Calculated properties

Calculations on K2NiF4-type barium orthostannate with DFT (LDA) yield a conduction-band effective mass of 0.38 m₀.

Experiment gives unstrained InGaZnO4 (amorphous) an electron mass of 0.34 m_e. Calculations on IGZO (R3m, No. 160) (under +1.5% shear between [11$\bar{2}$0] and [1$\bar{1}$00]) with DFT-PBEsol yield a conduction-band effective mass of 0.19 m₀.